At the r2SCAN0 level, Ba2HfSi2O8 in P4bm shows a calculated bandgap of 7.00 eV.
At the WC level, the theta-aluminum(III) oxide(100) surface (17.2 Å thin film) shows an ionisation energy of 6.95 eV.
According to PBEsol, Au1 La2 Pt3 Si3 Sn1 in P1, triclinic has a D$_{calc}$ of 10.67 g/cc, an average nearest-neighbor distance of 2.591 Å, a unit cell dimension a of 5.921 Å, a unit-cell parameter b of 5.924 Å, a c lattice constant of 6.245 Å and an average nearest-neighbor distance around Si (CN = 4) of 2.461 Å.
According to PBEsol, a (100) film of ZrO2 (about 9 Å thick, with Sn for the outermost Zr) has an ionisation energy of 5.63 eV.